crystal  symmetry  method  energy of formation [eV/atom]
triclinic Co3F12Mn  #2  r2SCAN+U  -2.31
MnCo2CuAl4  Cmmm  r²SCAN  -0.38
triclinic GeLaP2  #1  r2SCAN+rVV10  -0.92
triclinic Al2CO5  #2  r2SCAN+rVV10  -2.59